First-principles data

compound & space group & method & result \\
\hline
Hf$_2$TiRu$_3$Al$_6$ intermetallic & Imm2 & DFT-r2SCAN & highest zone-centre vibration of the computed cell 385.9 cm⁻¹; energy of mixing from TiRuAl2 and HfRuAl2 in the F-43m structure -1.061 meV/atom \\
Mo3WO12 & Pm & DFT-PBEsol & highest zone-centre vibration of the computed cell 1011 cm⁻¹ \\
rubidium lead bromide & Pnma & DFT-PBEsol & highest zone-centre vibration of the computed cell 148.8 cm⁻¹ \\
TaNbCo2Si2 & P-4m2 & GAM & highest zone-centre vibration of the computed cell 391.0 cm⁻¹; energy of mixing from NbCoSi and TaCoSi in the F-43m structure -0.279 meV/atom \\